Calculated properties

We ran HSE06 on Tl5Pu3O12 (P-62m) and found that its theoretical single-spin-channel band gap is 3.10 eV.